Calculated properties

1. decomposition of surface-bound CH<sub>2</sub>C(O)CHC(CH<sub>2</sub>)O to surface-bound CH<sub>2</sub>C(O)CHC(CH)O and H on Rh(111) with 3.0 coadsorbed I atoms per nm², A = 1.01 nm²: rev-vdW-DF2 r(C···H) of the scissile bond in the transition structure 1.62 angstrom, ν‡ (magnitude of the imaginary frequency, fixed slab) 757 cm-1, net Bader charge of the adsorbate at the transition state -0.79 e, change in forward activation energy on including zero-point energy -0.16 eV
2. reaction Ru(tmm)* → Ru(CH2C(CH)CH2)* + H* on Ru(0001), tmm: trimethylenemethane: rev-vdW-DF2 r(C···H) of the scissile bond in the transition structure 1.57 angstrom, ν‡ (magnitude of the imaginary frequency, fixed slab) 807 cm-1, net Bader charge of the adsorbate at the transition state -0.52 e, change in forward activation energy on including zero-point energy -0.10 eV
3. the reaction C2H5* → CH3CH* + H* on Mo(321): rev-vdW-DF2 r(C···H) of the scissile bond in the transition structure 1.49 angstrom, ν‡ (magnitude of the imaginary frequency, fixed slab) 874 cm-1, net Bader charge of the adsorbate at the transition state -0.80 e, change in forward activation energy on including zero-point energy -0.16 eV
4. conversion of adsorbed CH<sub>2</sub>CH and adsorbed oxygen into adsorbed C<sub>2</sub>H<sub>2</sub> and adsorbed OH on Co(0001): rev-vdW-DF2 r(C···H) of the scissile bond in the transition structure 1.44 angstrom, TS H···O distance (bond formation) 1.29 angstrom, ν‡ (magnitude of the imaginary frequency, fixed slab) 1514 cm-1, net Bader charge of the adsorbate at the transition state -1.33 e, change in forward activation energy on including zero-point energy -0.14 eV
5. the reaction Ir(EtCp)(cod)* → Ir(cyclo[C(CHCH3)CHCHCHCH])(cod)* + H* on Ir(211), cod: 1,5-cyclooctadiene: rev-vdW-DF2 r(C···H) of the scissile bond in the transition structure 1.56 angstrom, ν‡ (magnitude of the imaginary frequency, fixed slab) 735 cm-1, net Bader charge of the adsorbate at the transition state -0.10 e, change in forward activation energy on including zero-point energy -0.12 eV
6. the reaction N(CH3)2* → CH3NCH2* + H* on Si-terminated PtSi(011) (axes b < a < c): rev-vdW-DF2 r(C···H) of the scissile bond in the transition structure 1.67 angstrom, ν‡ (magnitude of the imaginary frequency, fixed slab) 708 cm-1, net Bader charge of the adsorbate at the transition state -0.74 e, change in forward activation energy on including zero-point energy -0.14 eV
7. dissociation of adsorbed CH<sub>2</sub>OH into CHOH* and H* on Si-terminated TaSi<sub>2</sub>(10-12): rev-vdW-DF2 r(C···H) of the scissile bond in the transition structure 1.77 angstrom, ν‡ (magnitude of the imaginary frequency, fixed slab) 825 cm-1, net Bader charge of the adsorbate at the transition state -0.96 e, change in forward activation energy on including zero-point energy -0.18 eV
8. conversion of adsorbed C<sub>2</sub>H<sub>2</sub> and adsorbed oxygen into adsorbed CHC and adsorbed OH on Ni(111): rev-vdW-DF2 r(C···H) of the scissile bond in the transition structure 1.42 angstrom, TS H···O distance (bond formation) 1.26 angstrom, ν‡ (magnitude of the imaginary frequency, fixed slab) 1672 cm-1, net Bader charge of the adsorbate at the transition state -1.28 e, change in forward activation energy on including zero-point energy -0.16 eV
9. elementary step HCOO* + * → CO<sub>2</sub>* + H* on W(110): rev-vdW-DF2 r(C···H) of the scissile bond in the transition structure 1.67 angstrom, ν‡ (magnitude of the imaginary frequency, fixed slab) 782 cm-1, net Bader charge of the adsorbate at the transition state -1.40 e, change in forward activation energy on including zero-point energy -0.16 eV
10. the reaction CH3NH2* → CH2NH2* + H* on Si-terminated hexagonal MoSi2(10-11): rev-vdW-DF2 r(C···H) of the scissile bond in the transition structure 1.43 angstrom, ν‡ (magnitude of the imaginary frequency, fixed slab) 955 cm-1, net Bader charge of the adsorbate at the transition state -0.38 e, change in forward activation energy on including zero-point energy -0.17 eV